Calculated properties

We ran r2SCAN on Ti5Mn2Ga (I4/mmm) and found that its mean Bader atomic volume of titanium is 12.1 Å3, its mean Bader atomic volume of manganese is 17.9 Å3 and its mean Bader atomic volume of gallium is 23.5 Å3. When La2PdCu3Ge4 (P-4m2) is calculated with r2SCAN, the mean Bader atomic volume of lanthanum is 21.5 Å3, the mean Bader atomic volume of palladium is 19.7 Å3, the mean Bader atomic volume of copper is 14.9 Å3 and the mean Bader atomic volume of germanium is 19.3 Å3. We ran r²SCAN+rVV10 on C13H10Br2N2O (C2/c) and found that its mean Bader atomic volume of carbon is 10.0 Å3, its mean Bader atomic volume of hydrogen is 5.5 Å3, its mean Bader atomic volume of oxygen is 15.6 Å3, its mean Bader atomic volume of nitrogen is 14.0 Å3 and its mean Bader atomic volume of bromine is 37.7 Å3. We ran r²SCAN+rVV10 on ordered Cs0.5K0.5Cl3 (P2/m) and found that its mean Bader atomic volume of cesium is 34.6 Å3, its mean Bader atomic volume of potassium is 22.4 Å3 and its mean Bader atomic volume of chlorine is 28.4 Å3. We ran r2SCAN on Pu2C3-type thorium sesquicarbide and found that its mean Bader atomic volume of thorium is 20.6 Å3 and its mean Bader atomic volume of carbon is 12.5 Å3. When Mg4SnBi (C2/m) is calculated with r2SCAN, the mean Bader atomic volume of magnesium is 9.6 Å3, the mean Bader atomic volume of tin is 63.2 Å3 and the mean Bader atomic volume of bismuth is 62.7 Å3. When Tl2BiGaI6 (R3) is calculated with r²SCAN+rVV10, the mean Bader atomic volume of thallium is 36.0 Å3, the mean Bader atomic volume of bismuth is 24.6 Å3, the mean Bader atomic volume of gallium is 21.9 Å3 and the mean Bader atomic volume of iodine is 50.6 Å3. When LiSrPaSe4 (Imma) is calculated with r²SCAN+rVV10, the mean Bader atomic volume of lithium is 4.1 Å3, the mean Bader atomic volume of strontium is 19.0 Å3, the mean Bader atomic volume of protactinium is 20.6 Å3 and the mean Bader atomic volume of selenium is 36.9 Å3. We ran r2SCAN on Ca2MgSn5 (Pbam) and found that its mean Bader atomic volume of calcium is 14.3 Å3, its mean Bader atomic volume of magnesium is 9.3 Å3 and its mean Bader atomic volume of tin is 34.0 Å3. We ran r2SCAN on Zr(O2)(SO4) (Pnma) and found that its mean Bader atomic volume of zirconium is 9.7 Å3, its mean Bader atomic volume of sulfur is 3.4 Å3 and its mean Bader atomic volume of oxygen is 15.1 Å3. We ran r2SCAN on antiperovskite Dy3AlC and found that its mean Bader atomic volume of dysprosium is 18.9 Å3, its mean Bader atomic volume of aluminum is 41.4 Å3 and its mean Bader atomic volume of carbon is 17.5 Å3. When GeSb3Te6 (P21/m) is calculated with r²SCAN+rVV10, the mean Bader atomic volume of germanium is 22.6 Å3, the mean Bader atomic volume of antimony is 25.6 Å3 and the mean Bader atomic volume of tellurium is 38.0 Å3.